When F interstitial migration in Si2V (space group P6222, No. 180) (along [001], the fastest diffusion direction, p(HF) = p(H2) = 1 bar, assuming a dilute solution and no compound formation) is calculated with RPBE + harmonic transition-state theory on rescaled r2SCAN geometries and vibrations (remark: not checked against measurements; reaching this path from the most stable site may cost more), the base-10 logarithm of the permeability in atoms per meter per second at 100 °C is -48.3, the base-10 logarithm of the permeability in atoms per meter per second at 400 °C is -18.9 and the base-10 logarithm of the permeability in atoms per meter per second at 800 °C is -5.2.

We ran PBEsol + harmonic transition-state theory on rescaled r2SCAN geometries and vibrations on S interstitial migration in Mo3Si (space group Pm-3n, No. 223) (exposed to H2S and H2 at 1 bar each, extrapolated from infinite dilution, ignoring compound formation) (remark: not checked against measurements) and found that its base-10 logarithm of the permeability in atoms per meter per second at 100 °C is -58.7, its base-10 logarithm of the permeability in atoms per meter per second at 400 °C is -23.5 and its base-10 logarithm of the permeability in atoms per meter per second at 800 °C is -7.1.

When Br interstitial migration in Ta (space group Im-3m, No. 229) (p(Br2) = 1 bar, dilute-solution approximation, compound formation neglected) is calculated with RPBE + harmonic transition-state theory on rescaled r2SCAN geometries and vibrations (remark: not checked against measurements), the base-10 logarithm of the permeability in atoms per meter per second at 100 °C is -49.1, the base-10 logarithm of the permeability in atoms per meter per second at 400 °C is -19.6 and the base-10 logarithm of the permeability in atoms per meter per second at 800 °C is -5.9.

When F interstitial migration in NTa (space group P-62m, No. 189) (F replacing and ejecting N, fastest direction, almost isotropic, under 1 bar HF + 1 bar H2, assuming dilute solution and no compound) is calculated with r2SCAN + harmonic transition-state theory (remark: not checked against measurements; a lower path may have been missed), the base-10 logarithm of the permeability in atoms per meter per second at 100 °C is -65.3, the base-10 logarithm of the permeability in atoms per meter per second at 400 °C is -28.2 and the base-10 logarithm of the permeability in atoms per meter per second at 800 °C is -11.0.